ωB97X-D3(BJ) predicts that gaseous OsCl4⁻ (quartet, anion of: osmium tetrachloride) has a r(Os-Cl) (center to ligand) of 2.288 Å, a smallest Cl–Os–Cl bond angle of 90 ° and a maximum Cl-Os-Cl angle of 180 °.